First-principles data

- α-cristobalite SiO₂(101) surface with 4.9 single silanol groups per nm², gain peak (mostly the antisymmetric deformation of CH3 bonded to N) in the infrared difference spectrum (after less before, reacting groups only, field normal to the surface, 20 cm-1 line width) of the step O-SiMe3* + SiH(NMe2)3 → O-SiH(NMe2)2* + SiMe3(NMe2) (earlier: SiMe3(NMe2) binds at O-H and loses NMe2 as HNMe2), supercell cross-section 1.6 nm²: r²SCAN+rVV10 (remark: not checked against measurements; the product may have lower forms) gain in integrated IR intensity per cell, taken as that of one line of matching height 9.4 km/mol
- splitting of CF₃C(O)₂CC(CF₃)O* into co-products CC(CF₃)O* and CF₃C(O)O* on the (100) face of rhodium: rev-vdW-DF2 breaking C–C bond length in the transition state 2.06 Å, magnitude of the imaginary frequency at the transition state in the rigid-slab approximation 426 cm^-1, Bader charge on the adsorbate in the transition state (net) -1.51 e, ZPE correction to Ea,fwd -0.06 eV
- Mn ad-cluster of 5 atoms on a freestanding MoS₂ sheet one layer thick, lacking one in 16 of its top S atoms, lowest-energy isomer identified, without surface reaction: PBEsol (remark: the same calculation in r2SCAN+rVV10 missed its lab check; each separated part has a vacancy of its own; rests on an intact structure that is metastable against reacting with the surface) energy gain per atom on clustering of isolated adatoms (positive if clustering is favorable) -0.74 eV, detachment energy of one atom to an isolated adatom -0.79 eV, E_frag (3 + 2 atoms, fragments adsorbed) 0.62 eV
- amorphous In-Ga-Zn oxide (In:Ga:Zn = 3:1:2), O atom (bonded to 2 In and 2 Ga; 2.82 Å from the defect) at interstitial H (charge +1; as a hydroxyl; nearest metals In at 2.5 Å, Ga at 2.5 Å, In at 2.6 Å, In at 2.7 Å and Zn at 2.8 Å): HSE06 on r²SCAN geometries (remark: such values missed their lab check; a learned potential made the glass) ¹⁷O QCC (C_Q) -1.88 MHz
- NbOI₂ monolayer (NbOI₂ structure type), ε = +4% along the M–O chain direction, halogen-bridged axis held fixed, relaxed from a polar initial structure: PBEsol with spin-orbit coupling (remark: not checked against measurements) valence band maximum relative to the vacuum above (at X) -5.219 eV, conduction band edge at Y with respect to the vacuum level above the slab -4.157 eV
- Ti(OH)₂F–OTi(OH)₃ + H2O (aqueous Ti–O cleavage, TiO₂ cluster model), pure-water hydrolysis, 3 explicit water molecules added: ωB97M-V/C-PCM//B3LYP-D4 (remark: this method missed its lab check; the metal has fewer neighbors than in many solids, so may react far more easily than its film; the metal may hold too few waters; ωB97M-V's barriers on metals are below measured ones; forms with a further bridge, which can be much lower, were left out) Δ‡G at 25 °C (greatest increase from the reactants or any preceding local minimum) 59.9 kJ mol⁻¹, log10 of the pseudo-first-order Eyring rate constant per bond in s⁻¹ at 25 °C in pure water 2.3
- bare CoSi2(111), ending in a Si-Co-Si trilayer, ordered monolayer of the carboxylic acid C11H5F17O2 (R-COOH → RCOO* + ½ H2, R = 1H,1H,2H,2H-perfluorodecyl), molecules packed at 2.73 per nm², 1 to a cell: rev-vdW-DF2 n(gauche) for the tail bonds 1 per cell, mean molecule–substrate bond count 2 per molecule, adsorbate–surface O–Si bond length 1.80 Å, adsorbate–surface O–Co bond length 2.04 Å
- Ru(acac)3 adsorbed on Ru(10-15) precovered with 5.9 Al per nm², 1.69 nm² cell, acac: acetylacetonate: r²SCAN+rVV10//rev-vdW-DF2 (remark: the same calculation in rev-vdW-DF2 missed its lab check on clean surfaces) chemisorption or physisorption energy (negative if bound) -3.27 eV
- amorphous HfO₂ surface with F at an areal density of 6.7 atoms/nm², Cl atom (bonded to B, and to Hf of the surface; Cl-B 1.97 Å, Cl-surface Hf 2.62 Å) of intact adsorbed BCl3, 0.84 nm⁻² coverage: HSE06 ΔSCF on r²SCAN+rVV10 geometries (remark: its lab check passed, but had no case like this; one small patch, and a learned potential made the glass; the surface is metastable, as it has a lower form) BE(Cl 2p3/2) relative to E_vac of the surface prior to adsorption (single-line experimental calibration) 205.15 eV
- decomposition of surface-bound CH₃O to surface-bound CH₃ and oxygen adatom on Ir(100): r²SCAN+rVV10//rev-vdW-DF2 (remark: the same calculation in rev-vdW-DF2 missed its lab check) activation energy from the adsorbed reactant 1.78 eV
- zincite (ZnO), Oᵢ center, net spin moment: 1 μB for charge +1, 0 μB for charge 0: DD-r²SCAN (remark: such values missed their lab check) 0 K emission peak width (FWHM) for capture of a CBM electron by the +1 charge state 0.55 eV
- hydroxylated anatase TiO2(001), with 4.7 terminal OH per nm², reaction OH* + tBuOH → OtBu* + H2O (surface group's replacement), 1.28 nm² cell: r²SCAN+rVV10 Ti–O distance for the bond formed in the reaction, in the product 1.81 Å
- monoclinic ZrO₂ [P2₁/c], (La_Zr–Nb_Zr) defect complex, charge +1, spin 1/2, about C1 symmetry, nucleus: Nb with 7 O at 1.87 to 2.30 Å, part of the defect, 4.65 Å from the atom with the most spin: r²SCAN on HSE06 geometries (remark: a lower, rearranged state exists) Voronoi spin population of the atom 0.000 electrons
- θ-Al2O3 [C2/m], Si on Al's site next to a vacancy of O, charge 0, at a 3-fold site of O, C1 symmetry: PBEsol at r²SCAN's lattice average Si–O bond length over 3 bonds to the defect Si 1.738 Å
- amorphous In-Zn oxide (In:Zn = 5:1), Zn atom (bonded to 4 O; 2.70 Å from the defect) at an O vacancy holding one H (charge -1; as H on metal; the missing O was bonded to 3 In; nearest metals In at 1.7 Å, In at 1.9 Å, In at 2.3 Å, Zn at 3.0 Å and In at 3.8 Å): r²SCAN (remark: such values missed their lab check; a learned potential made the glass; it may ionize in a larger cell; metals trap two of the electrons, and in HSE06 such forms are almost never as stable as charge +1) ⁶⁷Zn quadrupole coupling C_Q (eQV_zz/h) -22.5 MHz, electric-field-gradient (EFG) asymmetry η 0.27
- substitutional F at the O site in a-InGaZnO with In:Ga:Zn = 3:1:1, 3-fold O site, pre-defect bonds to In of 2.03/2.06/2.09 Å: r²SCAN (remark: a learned potential made the glass; not checked against measurements; one site in one model) Fermi level, counted upwards from the conduction band minimum, at which the ion takes two electrons and parts into a neutral O vacancy and a distant ion (charge +1) 0.90 eV
- diamond cubic Si [Fd-3m], Pt on Si's site next to interstitial C, net spin 1 μB at charge +1 and 0 μB at charge 0, in a metastable form at charge 0: HSE06 (remark: the same atoms are lower as another defect) configuration coordinate displacement ΔQ for the +1/0 transition 1.08 amu^½ Å, maximum ionic displacement between the +1 and 0 charge states 0.06 Å
- hydroxylated h-La₂O₃(0001) with 10.0 OH nm⁻², N atom (in C6H16N2Zr; bonded to 2 C and Zr; accepting an H bond from O; one of 2 alike) of the adsorbed product of the step O-H* + O-Zr(NEtMe)3* → (O)2Zr(NEtMe)2* + HNEtMe (earlier: Zr(NEtMe)4 binds at O-H and loses NEtMe as HNEtMe), 0.83 nm⁻² coverage: PBEsol ΔSCF on r²SCAN+rVV10 geometries (remark: not checked against measurements; one of several forms of this termination; the surface is metastable, as it has a lower form; the product may have lower forms; a little less sure, as it converged slowly) N 1s BE shift (ref. N bonded to 2 C and Zr in TEMAZ gas) -1.90 eV
- alpha-GaN, Taᵢ center, direction-averaged, q = +3, n_def = 1e20 cm⁻³, carrier-phonon scattering not included: PBEsol (partly with r²SCAN force constants) + T-matrix and Boltzmann transport (remark: the same calculation in r2SCAN missed its lab check on dopants that give free carriers; the defect's scattering is probably a little low; rough, as a distortion around the defect is nearly unstable) thermal conductivity (lattice part, 200 K) 47.9 W m⁻¹ K⁻¹, thermal conductivity (lattice part, 400 K) 36.6 W m⁻¹ K⁻¹, thermal conductivity (lattice part, 600 K) 30.5 W m⁻¹ K⁻¹
- cubic diamond (C), (Ge_C–Cᵢ) defect complex, charge -2, Cs symmetry, local vibrational mode: the 5th highest of 5 found about its light atoms, mostly of atoms other than the defect's C: r²SCAN (remark: the defect has a further local mode, which wasn't calculated) harmonic vibrational frequency 1388 cm^-1
- amorphous Ga2O3, O atom (neighbours Ga at 1.85 Å (which has 4 O), Ga at 1.88 Å (5 O), Ga at 2.01 Å (5 O)), defect-free, quenched sample 8, 1 eV broadening, energy scale calibrated to ZnO's measured peak: LAK with a full core hole on r²SCAN geometries (remark: such values missed their lab check; a learned potential made the glass) E_onset (O K-edge, σ = 0.25 Mb) 533.11 eV, normalized first moment of the O K-edge XAS spectrum over 528–548 eV 538.51 eV, O K-edge NEXAFS peak position (1st of 4) 534.9 eV, energy of the 2nd of 4 peaks in the O K-edge XANES 538.1 eV, O K-edge absorption peak energy (3rd of 4 peaks) 539.8 eV, O K-edge XAS peak position (4th of 4 peaks) 545.2 eV
- clean rutile SnO₂(110) slab, ordered monolayer of the alcohol C10H5F17O (R-OH → RO* + H*, R = 1H,1H,2H,2H-perfluorodecyl, H* on a surface anion): r²SCAN+rVV10 on rev-vdW-DF2 geometries (remark: this kind of calculation missed its lab check; sensitive to the slab's thickness) surface density that minimises the energy per adsorbed molecule (1.86, 2.33 and 3.11 compared) 1.86 molecules/nm²
- interstitial gallium near the interface between amorphous HfO₂ and the underlying amorphous InGaZn₄O₇, 4.0 Å into the amorphous InGaZn4O7 from interface 2, bonded to 5 O at charge +3: HSE06 (remark: one site in one model; shallow levels aren't counted; includes a wider rearrangement of the stack) stable charge state q for any EF in the a-InGaZn₄O₇ gap 3 e
- bixbyite In₂O₃ [Ia3̄], (Zr_In–Fᵢ) defect complex, charge 0, on the In site with 6 O at 2.13 to 2.23 Å, atom: O with 1 Zr at 2.07 Å, 3 In at 2.08 to 2.61 Å and 1 F at 2.39 Å, 2.1 Å from the defect: r²SCAN ground-state Bader charge of O -1.29 e, Δq_Bader(O) relative to the pristine bulk 0.00 e
- AlN(0001) with 75% of the surface Al atoms terminated by NH₂ and 25% by NH₃, after adsorption of 4.0 HCl/nm², 1.00 nm^2 surface supercell: r²SCAN+rVV10 (remark: the polar slab has an unscreened field) broken back-bond count per simulation cell 0
- 4H-SiC(0001), with one H on each top Si atom, etch step (*C)3Si• + SF4(g) → (*C)3SiF + SF3(g) (the dangling bond taking F from SF4), 0.98 nm² cell: RPBE//r²SCAN+rVV10 (remark: not checked against measurements; on the hexagonally stacked one of this polytype's two terraces) energy of adsorption before reaction (negative = favourable) 0.16 eV, final-state energy relative to the separated reactants (products still adsorbed) -2.32 eV
- formation of SiH₂(OH)(ONH₂) and GeH₄ from NH₂OH and SiH₂(OH)(GeH₃) in aqueous solution, non-ionized species at 1 mol·L⁻¹ in pure water, solvent not modeled explicitly: DLPNO-CCSD(T)/CBS//B3LYP-D4 plus ωB97M-V/SMD solvation (remark: checked against only a few measurements) ΔG at 25 °C -88.3 kJ mol⁻¹
- AlCl₃* → AlCl₂* + Cl* step on an Al₃Sc(111) slab with Al/Sc termination and 2.5 Me-amd per nm² already adsorbed, 2.03 nm² cell, Me-amd: N,N'-dimethylacetamidinate: harmonic transition-state theory on r²SCAN+rVV10//rev-vdW-DF2 (remark: the same calculation in rev-vdW-DF2 missed its lab check on clean surfaces' barriers; the layer rearranges into a higher form than its reference, and a lower one may exist; the saddle has no imaginary mode on a rigid slab; may be too fast, as any rise to the separated fragments isn't counted) 200 °C forward rate constant, log10(k/s⁻¹) 6.0, 300 °C forward rate constant, log10(k/s⁻¹) 7.2, 400 °C forward rate constant, log10(k/s⁻¹) 8.1